Calculated properties

crystal	symmetry	system	theory	result
wurtzite-derived ZnSiN2 (100)	-	7.9 Å thick film	HSE06	ionization energy 6.36 eV
InAlO3	R32	-	PBEsol	bulk modulus B 201 GPa
CaZn2Sb2	P-3m1	(11-20) surface, 8.8 Å film	PBEsol	E_surf 0.54 J/m2
KNaPdH4	I-4m2	-	PET-MAD-S 1.6 (machine-learned potential)	bulk modulus B 19 GPa